| Formula | Space group | System | Functional | Remark | Result |
|---|---|---|---|---|---|
| HgZnSeTe | Pmn2_1 | - | Stillinger-Weber (force field) | without LO-TO splitting | highest-frequency Γ mode without LO–TO splitting 316 cm⁻¹ |
| NiSe2V2O10 | P-1 | neutral nickel on the selenium site, 30 atoms per supercell | HSE | - | theoretical maximum bandgap in the neighbourhood of the Fermi energy 1.322 eV; theoretical occupied-unoccupied gap 1.322 eV; total magnetic moment per cell 4 μB; largest single-site spin moment (m_max) 1.715 μB |